a free-standing ZrO2 slab (parent phase: polar orthorhombic Pca21, orientation: (011), cation layers: 8) (c as the polar axis, biaxial strain of +3%, OH⁻/H⁺ adsorbed on the positive/negative polar surfaces, 1 each per 40 Å²) was studied in PBEsol on r2SCAN+rVV10 geometries (remark: not checked against measurements), where its energy of the equally strained crystal that it was cut from relative to the bulk monoclinic (P21/c) phase without strain equals 121.8 meV per cation.